Computed values

Crystal & Symmetry & System & observed & Theory & Remark & Result \\
\hline
C$_3$Se$_2$ & Cmce & at the lattice parameters of C$_3$S$_2$ & - & r²SCAN+D3(BJ) & doubtful & electron effective mass 0.97 electron masses \\
fluorite-type PtSn$_2$ & - & - & - & BEEF-vdW & - & density of states within about 0.2 eV of the Fermi level 0.378 states/eV per atom; mean Fermi velocity 8.940 10⁵ m/s \\
C$_{10}$H$_7$F$_2$N$_3$O & P-1 & at 2 gigapascals & - & r²SCAN+D3(BJ) & doubtful & hole mass (harmonic mean over directions) 1.876 m_e \\
Ti$_7$Co & Pm-3 & - & - & MACE-MPA-0 (machine-learned potential) & without LO-TO splitting & highest zone-center phonon 284 cm⁻¹ \\
Ga$_2$Al$_4$P$_5$As & P3m1 & - & - & GGA-PBEsol & - & theoretical smallest direct gap 1.574 eV \\
SrPbZn2Cl8 & I-4 & - & - & GGA-PBEsol & - & volume 25 Å³ per atom \\
HfRh$_4$Ag$_2$Si & P4/mmm & - & - & MACE-MPA-0 (machine-learned potential) & - & lowest optical phonon at the zone centre (negative if imaginary) 82.76 cm⁻¹ \\
LaAg$_4$Al$_3$ & R-3m & - & - & GGA-PBEsol & - & density of states within about 0.2 eV of the Fermi level 0.379 states/eV per atom \\
TiNi & R-3m & - & TiNi (phase not stated): formation enthalpy = -67.8 kJ/mol (298 K) & LDA & doubtful: it relaxed to a cell whose proportions differ from the given one's by over 8% & formation energy -0.1 eV per atom \\
La$_2$Cu$_2$AlGa$_5$ & Amm2 & - & - & PBEsol+D3(BJ) & - & density of states within about 0.2 eV of the Fermi level 0.362 states/eV per atom \\
MoSn$_3$S$_5$Se$_3$ & Cm & - & - & r²SCAN & - & density of states within about 0.4 eV of the Fermi level 0.448 states/eV per atom \\
H2Mg2O3 & P-3m1 & - & - & rev-vdW-DF2 & - & density 2.731 g/cm³; mean distance to the nearest neighbour 1.452 Å; lattice constant a 3.070 Å; lattice constant c 7.347 Å; mean distance from the Mg site to its 6 nearest neighbours 2.106 Å \\